[r2SCAN+SOC] ZrCaSi2, slab model of the (010) surface, around 8 Å in thickness, indices relative to the ordered structure's axes, outermost Ca exchanged for La (remark: doubtful): density of states at the Fermi level = 0.794 states/eV per atom